DFT results

Compound & Space group & Case & Functional & Vacuum work function [eV] \\
\hline
B33 HfPt & Cmcm & (131) surface & r²SCAN & 3.81 \\
(110) Y$_2$Al$_3$Si$_4$ surface & Cmce, no. 64 & - & r²SCAN & 3.84 \\
(116) HfTiSb surface & I4/mmm, no. 139 & - & r²SCAN & 3.82 \\
(001) Ruddlesden-Popper distrontium iridium tetroxide surface & - & - & r²SCAN & 2.25 \\
(101) Sc$_5$Si$_4$ surface & P4$_1$2$_1$2, no. 92 & - & r²SCAN & 4.22 \\
RuIr2Si2 & P-3m1 & (0001) surface & r²SCAN & 4.90 \\
(10-10) Zr$_3$Co surface & P-3m1, no. 164 & - & r²SCAN & 3.60 \\
Pd6P & P21/c & (001) surface & r²SCAN & 4.45 \\